Computed values

Q: What does PBE0-D3(BJ)/SMD//B3LYP-D4 with no outer waters and a literature proton hydration energy give for the aqueous equilibrium C3H6O3 ⇌ C3H5O3⁻ + H⁺ (ligand, in any protonation state: L-lactate) (remark: the same calculation in ωB97M-V/SMD missed its lab check; the method's mean absolute error on like measurements is 3.8 log units)?
A: The pKa at 25 °C is 6.1.

Q: What does harmonic transition-state theory on optB88-vdW//rev-vdW-DF2 give for the reaction CHCOH* → CCOH* + H* on Ru(10-15) (remark: the same calculation in rev-vdW-DF2 missed its lab check on barriers)?
A: The log10 of the forward rate constant in s⁻¹ (200 °C) is 11.8, the log10 of the forward rate constant in s⁻¹ (300 °C) is 12.1, the log10 of the forward rate constant in s⁻¹ (400 °C) is 12.3, the log10 of the backward rate constant in s⁻¹ (300 °C, per site at unit coverages) is 6.9 and the log10 of the reaction probability per collision from the gas (300 °C) is 0.0.

Q: What does rev-vdW-DF2 give for IrF6 adsorbed on Ir(211) precovered with 3.7 Al per nm² (1.09 nm² cell) (remark: the surface itself rearranges; it may split as it lands)?
A: The shortest bond from adsorbate Ir to surface Al is 2.98 Å, the shortest bond from adsorbate F to surface Al is 1.73 Å, the shortest bond from adsorbate F to surface Ir is 2.23 Å and the longest Ir-F bond length within the adsorbate is 2.19 Å.

Task: estimate the B3LYP-D4/C-PCM result for the first intermediate along the pathway for aqueous In–Sb cleavage by HBr in InSb modeled as the InCl<sub>2</sub>(H<sub>2</sub>O)-SbH<sub>2</sub> cluster (3 further explicit waters, etchant at 1 mol/L, its parts already together, a path on which the metal first binds the new group; at this point: with the bond whole and a new group other than water on the metal).
Answer: In-Sb distance (bond to the leaving group) 2.794 Å, In-Br distance (new bond) 2.610 Å and angle between the new bond and the bond to the leaving group 124 degrees

Task: estimate the transition-state theory on PBEsol result for Ir/Rh(111) (single adatom, B step, triangular microfacet) (remark: the same calculation in r2SCAN+rVV10 missed its lab check on barriers; the adatom is metastable, as it's lower once it enters or rearranges the surface).
Answer: rate per path of descending the step by a hop (25 °C) 500 s⁻¹, rate per path of descending the step by a hop (100 °C) 40000 s⁻¹, rate per path of descending the step by a hop (250 °C) 6e+06 s⁻¹ and rate per path of descending the step by a hop (400 °C) 9.7e+07 s⁻¹

Task: estimate the r2SCAN+rVV10 result for the reaction OctPO3H2 → C8H18O3P* + H* (by O-H scission, opening one of the surface's Si-N bonds; OctPO3H2 = octylphosphonic acid) on amorphous Si<sub>3</sub>N<sub>4</sub> film surface with NH<sub>2</sub> and NH site densities of 4.3 and 4.3 nm⁻², respectively (2.33 nm² cell) (remark: not checked against measurements; its edge-sharing tetrahedra may be unusually reactive; one patch of a glass that a learned potential made; the slab has a lower form).
Answer: reaction energy (from the separated reactants to the adsorbed products) -2.08 eV

Q: What does r2SCAN meta-GGA give for an In atom (with a share of the trapped electrons; neighbours O at 2.06, 2.13, 2.23 and 2.27 Å; nearest metal In at 2.71 Å; 2.03 Å from the defect) at an O vacancy holding one H (charge -1; as H on metal; the missing O was bonded to 2 In and 1 Ga; nearest metals In at 2.0 Å, In at 2.0 Å, In at 3.4 Å, In at 3.4 Å and In at 3.5 Å) in non-crystalline In-Ga oxide of metal composition In:Ga = 3:1 (remark: not checked against measurements; a learned potential made the glass; metals trap two of the electrons, and in HSE06 such forms are almost never as stable as charge +1; without the cell's charged background, about 0.2 eV higher per unit of positive charge; with the core hole its sign may differ)?
A: The initial-state In 1s binding-energy shift (relative to its element's mean in the defect-free film) is 0.14 eV and the initial-state In 1s binding-energy shift (relative to the same atom without the defect) is 0.16 eV.

Q: What does r2SCAN molecular dynamics give for the recoil ejection of O from the surface of adsorbate-free monoclinic ZrO<sub>2</sub>(-111) (kick along the outward normal to the O atom, which has 3 O-Zr bonds to the surface and lies 0.45 Å below the highest atom, 1.33 nm² cell at 0 K, one trajectory after a recoil of 10.53 eV)?
A: The kinetic energy of the O along the normal (at 56.19 fs) is 1.18 eV and the kinetic energy of the O along the normal (at 70.68 fs) is 0.97 eV.

Task: estimate the RPBE//rev-vdW-DF2 result for *CH<sub>2</sub>CH → *CH<sub>2</sub> + *CH on the Si-terminated (111) facet of C54-TiSi<sub>2</sub> (remark: not checked against measurements).
Answer: reaction energy (each species adsorbed separately) 0.37 eV

Task: estimate the RPBE//r2SCAN+rVV10 result for the reaction Zr(C2H5)2* + 2 F* → Zr vacancy + ZrF2(C2H5)2(g) at a top Zr atom (originally bonded to 6 F) on β-ZrF<sub>4</sub> (-111) surface (1.80 nm² cell) (remark: not checked against measurements).
Answer: desorption energy of the etch product -0.07 eV

Task: estimate the DFT (PBEsol) result for TiO<sub>2</sub> in the rutile structure with Ti partially replaced by Sc and V (1 and 1, respectively, in 8 formula units) (lowest arrangement found, stress-free, space group P1, the ideal rutile cell's axes a ≤ b) (remark: not checked against measurements; undoped rutile TiO2 comes out much too soft; includes local shifts around the defects).
Answer: mean polar displacement of Ti along a 0.007 Å, mean polar displacement of Ti along b 0.035 Å and mean polar displacement of Ti along c 0.015 Å

Q: What does harmonic transition-state theory on r2SCAN+rVV10//rev-vdW-DF2 give for the decomposition of surface-bound MoO(OH) to surface-bound MoO<sub>2</sub> and hydrogen adatom on Mo(321) (remark: the same calculation in rev-vdW-DF2 missed its lab check on barriers)?
A: The log10 of the forward rate constant in s⁻¹ (200 °C) is 9.8, the log10 of the forward rate constant in s⁻¹ (300 °C) is 10.4, the log10 of the forward rate constant in s⁻¹ (400 °C) is 10.7 and the log10 of the backward rate constant in s⁻¹ (300 °C, per site at unit coverages) is -3.2.

Q: What does r2SCAN meta-GGA give for an O atom (bonded to 2 In and 1 Ga at 1.85 to 2.17 Å) in non-crystalline In–Ga–Zn oxide with [In]:[Ga]:[Zn] = 3:1:2 (defect-free, quenched sample 4) (remark: such values missed their lab check; a learned potential made the glass)?
A: The quadrupole coupling C_Q of ¹⁷O is 4.39 MHz and the field-gradient asymmetry η is 0.78.

Task: estimate the B3LYP-D4/C-PCM with no outer waters result for aqueous P2O7⁴⁻ (singlet; ligand, in any protonation state: pyrophosphate).
Answer: zero-point energy 72.6 kJ/mol

Task: estimate the r2SCAN-D4//ωB97X-D3(BJ) result for the product complex of the gas-phase ligand exchange Ru(C2H5)Cp(CO)2 + AlCl3 → RuCpCl(CO)2 + Al(C2H5)Cl2 (singlet) (remark: not checked against measurements).
Answer: enthalpy at 298 K relative to the separated reactants -56.2 kJ/mol

Q: What does r2SCAN meta-GGA give for an extra Mg atom in amorphous SiO2 (charge +2, mean over cells' lowest sites) (remark: this method missed its lab check; a learned potential made the glass)?
A: The distance from Mg to its nearest atom is 1.99 Å.